Calculated properties

crystal & space group & system & theory & result \\
\hline
tetragonal Rh$_{2}$Mg$_{2}$Sr & I4/mmm & Li$_{\mathrm{Mg}}$, 1/10 substitution & DFT (r2SCAN) & a-axis length 4.354 Å; length of lattice vector c 11.00 Å; ⟨d⟩ from the doped site to its 4 NNs 2.653 Å; per-atom volume change ΔV/V$_{0}$ -0.624 % \\
Ga4TeSeS2 & Cm & - & DFT (LDA) & heat of formation -0.54 eV atom⁻¹ \\
cubic BiSnCu & F-43m & Al$_{\mathrm{Sn}}$, 1/8 substitution & DFT (r2SCAN) & a-axis length 6.595 Å; ⟨d⟩ from the doped site to its 4 NNs 2.709 Å; per-atom volume change ΔV/V$_{0}$ -1.465 % \\
tetragonal AlIr$_{4}$ & I4/m & (001) surface, 9.6 Å thick & DFT (PBEsol) & surface energy σ 3.09 J m⁻² \\